Formula  Symmetry  Case  Theory  Remark  Result
MnS  R-3m  B(i)^{×} center, 28-atom cell  PBE  -  net magnetic moment of the simulation cell (spin only) 2.999 Bohr magnetons; largest atomic spin magnetic moment 3.900 Bohr magnetons
NbO8TaY2  C2  V(Y)^{×} center (site 1 of 2), 24-atom cell  PBEsol  doubtful  net magnetic moment of the simulation cell (spin only) 3 Bohr magnetons; largest atomic spin magnetic moment 0.524 Bohr magnetons
MgZnSiO4  Imma  Sb substituting for Mg, 1 in 4  AM05  -  net magnetic moment of the simulation cell (spin only) 1 Bohr magnetons; largest atomic spin magnetic moment 0.479 Bohr magnetons
ClOY  P4/nmm  V(Y)^{×} center, 24-atom cell  SCAN  -  net magnetic moment of the simulation cell (spin only) 3 Bohr magnetons; largest atomic spin magnetic moment 0.518 Bohr magnetons
Bi2MnTe4  -  Sn(Bi) center in a sheet, 25% Sn  r2SCAN  doubtful: the moment doesn't fit the electron count, so bands are partly filled on this k-mesh  net magnetic moment of the simulation cell (spin only) 9.225 Bohr magnetons; largest atomic spin magnetic moment 4.361 Bohr magnetons
GaSeTeTl  P-6m2  Cd(Ga) center, 1 in 8  revPBE+D3(BJ)  doubtful  net magnetic moment of the simulation cell (spin only) 0.000 Bohr magnetons; largest atomic spin magnetic moment 0.000 Bohr magnetons
BN  Cmc21  Si(N) center, under +1.6% of biaxial strain in the (11-20) plane, 1 in 16  PBEsol  -  net magnetic moment of the simulation cell (spin only) 0.999 Bohr magnetons; largest atomic spin magnetic moment 0.182 Bohr magnetons
ordered Ge0.5Si0.5O2  C2  Al(Si) center, 1 in 6  LDA  -  net magnetic moment of the simulation cell (spin only) 1.001 Bohr magnetons; largest atomic spin magnetic moment 0.126 Bohr magnetons
thortveitite-type O7Si2Y2  -  Al(Si) center, 16.7% Al  PBEsol  -  net magnetic moment of the simulation cell (spin only) 1 Bohr magnetons; largest atomic spin magnetic moment 0.229 Bohr magnetons
t-O2Zr  -  Ta(Zr) center, 12.5% Ta  vdW-DF2  -  net magnetic moment of the simulation cell (spin only) 0.906 Bohr magnetons; largest atomic spin magnetic moment 0.569 Bohr magnetons
InAl2P2As  P3m1  Cd substituting for In, 25% Cd  r2SCAN  doubtful: the moment doesn't fit the electron count, so bands are partly filled on this k-mesh  net magnetic moment of the simulation cell (spin only) 0.553 Bohr magnetons; largest atomic spin magnetic moment 0.084 Bohr magnetons
ordered Mg0.5Cd0.5Te  P-4m2  In(Cd) center, 12.5% In  PBEsol  -  net magnetic moment of the simulation cell (spin only) 0.921 Bohr magnetons; largest atomic spin magnetic moment 0.193 Bohr magnetons
beta-N4Si3  -  Sb(Si) center, 1 in 12  revPBE+D3(BJ)  doubtful  net magnetic moment of the simulation cell (spin only) 0.333 Bohr magnetons; largest atomic spin magnetic moment 0.052 Bohr magnetons
HLi  Fm-3m  V(H)^{×} center, 54-atom cell  LDA  -  net magnetic moment of the simulation cell (spin only) 1 Bohr magnetons; largest atomic spin magnetic moment 0.089 Bohr magnetons
Cs2FI  P4/mbm  Se(I) center, 1 in 8  PBEsol  -  net magnetic moment of the simulation cell (spin only) 1 Bohr magnetons; largest atomic spin magnetic moment 0.712 Bohr magnetons
Zn2SeTe  R3m  Bi substituting for Se, 14.3% Bi  mBJ  doubtful  net magnetic moment of the simulation cell (spin only) 1 Bohr magnetons
AlGaO6Sc2  Cm  Cl(O) center (next to 1 Al, 1 Ga and 2 Sc), 1 in 24  PBEsol  -  net magnetic moment of the simulation cell (spin only) 0.926 Bohr magnetons; largest atomic spin magnetic moment 0.153 Bohr magnetons
AgSbO3  Fd-3m  Mn substituting for Ag, 1 in 8  PBEsol  doubtful: the moment doesn't fit the electron count, so bands are partly filled on this k-mesh  net magnetic moment of the simulation cell (spin only) 4.949 Bohr magnetons; largest atomic spin magnetic moment 4.511 Bohr magnetons
BrRb  P4/mmm  Se(Br) center, under +1% of biaxial strain in the (001) plane, 6.25% Se  LDA  -  net magnetic moment of the simulation cell (spin only) 0.996 Bohr magnetons; largest atomic spin magnetic moment 0.445 Bohr magnetons
2H-LiNbS2  -  V(Nb)^{×} center, 32-atom cell  PBE  doubtful  net magnetic moment of the simulation cell (spin only) 0.002 Bohr magnetons; largest atomic spin magnetic moment 0.000 Bohr magnetons
zinc-blende Si0.5Ge0.5  -  V(Ge)^{×} center, 32-atom cell  PW91  doubtful: the moment doesn't fit the electron count, so bands are partly filled on this k-mesh  net magnetic moment of the simulation cell (spin only) 0.663 Bohr magnetons; largest atomic spin magnetic moment 0.038 Bohr magnetons
Hf2CoAuSn2  R3m  neutral Hf vacancy (4-fold site), 24-atom cell  PBEsol  doubtful: the moment doesn't fit the electron count, so bands are partly filled on this k-mesh  net magnetic moment of the simulation cell (spin only) 0.670 Bohr magnetons; largest atomic spin magnetic moment 0.541 Bohr magnetons
AlAsInSb  R3m  Al(Sb)^{×} center, 28-atom cell  PBE+D3(BJ)  -  net magnetic moment of the simulation cell (spin only) 0.000 Bohr magnetons; largest atomic spin magnetic moment 0.000 Bohr magnetons
W3MoS8  P-6m2  neutral Mo interstitial, 48-atom cell  PBE+D3(BJ)  doubtful: the moment doesn't fit the electron count, so bands are partly filled on this k-mesh  net magnetic moment of the simulation cell (spin only) 0.870 Bohr magnetons; largest atomic spin magnetic moment 0.296 Bohr magnetons
ordered AlSb0.25As0.75  P-43m  Se(Sb) center, 1 in 4  r2SCAN  doubtful  net magnetic moment of the simulation cell (spin only) 0.091 Bohr magnetons; largest atomic spin magnetic moment 0.001 Bohr magnetons
Y2Zr2O7  Fd-3m  neutral Zr vacancy, 44-atom cell  PBEsol  -  net magnetic moment of the simulation cell (spin only) 4 Bohr magnetons; largest atomic spin magnetic moment 0.487 Bohr magnetons
AlLaO3  I4/mcm  V(La)^{×} center, 40-atom cell  PBE  doubtful: the moment doesn't fit the electron count, so bands are partly filled on this k-mesh  net magnetic moment of the simulation cell (spin only) 1.264 Bohr magnetons; largest atomic spin magnetic moment 0.063 Bohr magnetons
MoSeTe  P-6m2  Nb(Mo) center (next to 3 Se and 3 Te), 8.33% Nb  rev-vdW-DF2  doubtful  net magnetic moment of the simulation cell (spin only) 0.235 Bohr magnetons; largest atomic spin magnetic moment 0.051 Bohr magnetons
W3MoSe8  Pmm2  neutral W vacancy (site 3 of 3), 24-atom cell  LDA  doubtful  net magnetic moment of the simulation cell (spin only) 0.003 Bohr magnetons
HLiS  Pmc21  Mn(Li) center, 25% Mn  PBE  -  net magnetic moment of the simulation cell (spin only) 4 Bohr magnetons; largest atomic spin magnetic moment 3.567 Bohr magnetons
Li2MnN2  P-3m1  C substituting for N, 1 in 18  r2SCAN+rVV10  -  net magnetic moment of the simulation cell (spin only) 26 Bohr magnetons; largest atomic spin magnetic moment 2.666 Bohr magnetons
half-Heusler GePtTi  -  Ti(Pt)^{×} center, 48-atom cell  r2SCAN  -  net magnetic moment of the simulation cell (spin only) 4 Bohr magnetons; largest atomic spin magnetic moment 1.102 Bohr magnetons